Ta2V3Ni [R-3m, #166], Mn dopant on a Ta site, site fraction 1/8 by PET-OMat-S (machine-learned potential) → substitution energy 0.93 eV
Mg2LaCo9 [R-3m, #166], Fe dopant on a Co site (6-fold site), 11.1% Fe-doped by PBEsol+DMFT → largest screened d-shell local moment in the paramagnetic phase 1.773 μ_B, largest instantaneous d-shell magnetic moment 2.290 μ_B